Calculated properties

[r²SCAN] Mg₄ZnO₅ (space group Immm, no. 71): longest O bond length in the first coordination shell = 2.138 Å
[HSE] α-SrSiO3 (space group C2/c), +1.6% biaxial strain in the (100) plane: longest O bond length in the first coordination shell = 1.672 Å, (100) out-of-plane strain = -1.186 %
[r²SCAN] AgTaO₃ (space group C2/m, no. 12), +1.6% (010) biaxial strain: longest O bond length in the first coordination shell = 2.269 Å, (010) out-of-plane strain = -1.523 %
[r²SCAN] wolframite-type MgMoO₄, -3.6% (001) biaxial strain: longest O bond length in the first coordination shell = 2.137 Å, (001) out-of-plane strain = 2.650 %
[HSE] orthorhombic tridymite (SiO2) (space group C2221), at 1.5 GPa: longest O bond length in the first coordination shell = 1.611 Å, (V − V_0)/V_0 = -6.918 %
[r²SCAN] Mg₃ZnO₄ (space group C2/m, no. 12), -0.8% (010) biaxial strain: longest O bond length in the first coordination shell = 2.134 Å, (010) out-of-plane strain = 0.426 %
[HSE] YNbO₄ (space group P2/c, no. 13), +2.4% [100] uniaxial strain: longest O bond length in the first coordination shell = 1.974 Å, average strain perpendicular to the loading direction = -0.699 %
[r²SCAN] ramsdellite TiO₂, +1.2% (100) biaxial strain: longest O bond length in the first coordination shell = 2.091 Å, (100) out-of-plane strain = -0.903 %